adsorbed SiF<sub>2</sub> on Co/Si-terminated CoSi(100)
functional: RPBE//rev-vdW-DF2
remark: the same calculation in rev-vdW-DF2 missed its lab check on binding energies
harmonic Gibbs free energy of adsorption at 10 Pa and 200 °C: -0.47 eV
harmonic Gibbs free energy of adsorption at 10 Pa and 300 °C: -0.23 eV
harmonic Gibbs free energy of adsorption at 10 Pa and 400 °C: 0.01 eV

cyclo[C(CH<sub>2</sub>CH<sub>3</sub>)CH<sub>2</sub>CH<sub>2</sub>CH<sub>2</sub>CH] adsorbate on the Al-terminated (100) surface of RuAl
functional: rev-vdW-DF2
remark: this method missed its lab check on binding energies
harmonic Gibbs free energy of adsorption at 10 Pa and 200 °C: 0.35 eV
harmonic Gibbs free energy of adsorption at 10 Pa and 300 °C: 0.64 eV
harmonic Gibbs free energy of adsorption at 10 Pa and 400 °C: 0.92 eV